{"formula": "orthorhombic niobium vanadium germanide (NbV2Ge6)", "sg": "C222, #21", "case": "-2.25% (010) biaxial strain", "xc": "PBEsol", "density of states within about 0.2 eV of the Fermi level [states/eV per atom]": 0.532, "energy relative to the unstrained cell [meV/atom]": 18.72, "mean in-plane stress, positive in tension [GPa]": -9.200}
{"formula": "CuAgIrBr6", "sg": "R3", "case": "+1.2% biaxial strain in the (0001) plane", "xc": "r²SCAN+D3(BJ)", "density of states within about 0.2 eV of the Fermi level [states/eV per atom]": 0.696, "spin polarisation near the Fermi level [%]": -75.51, "largest spin moment on one atom [μB]": 0.381, "energy relative to the unstrained cell [meV/atom]": 1.805, "mean in-plane stress, positive in tension [GPa]": 0.957}
{"formula": "trigonal Hf3S2Se2Te2", "sg": "P3m1, #156", "xc": "HSEsol", "density of states within about 0.2 eV of the Fermi level [states/eV per atom]": 0.097}
{"formula": "cubic chromium iron selenide (CrFe3Se4)", "sg": "P-43m, #215", "xc": "LDA", "remark": "doubtful", "density of states within about 0.2 eV of the Fermi level [states/eV per atom]": 1.189, "spin polarisation near the Fermi level [%]": -73.61, "largest spin moment on one atom [μB]": 2.625}
{"formula": "tetragonal titanium gold arsenide (TiAu5As)", "sg": "P4/mmm, #123", "xc": "vdW-DF-C09", "density of states within about 0.2 eV of the Fermi level [states/eV per atom]": 0.696, "spin polarisation near the Fermi level [%]": 1.56, "largest spin moment on one atom [μB]": 0.358}
{"formula": "cubic barium strontium scandium oxide (Ba2SrScO6)", "sg": "Fm-3m, #225", "xc": "OFR2", "density of states within about 0.2 eV of the Fermi level [states/eV per atom]": 1.581}
{"formula": "Mn2SbBi", "sg": "R-3m", "xc": "PBEsol", "density of states within about 0.2 eV of the Fermi level [states/eV per atom]": 0.563, "mean Fermi velocity [10⁵ m/s]": 5.470, "spin polarisation near the Fermi level [%]": -12.88, "shear modulus (Hill average) [GPa]": 25.91, "Young's modulus (Hill average) [GPa]": 68.35, "elastic constant C11 [GPa]": 96.40}
{"formula": "Ga2NP", "sg": "R3m", "case": "at 8 GPa", "xc": "r²SCAN+D4", "density of states within about 0.2 eV of the Fermi level [states/eV per atom]": 0.056}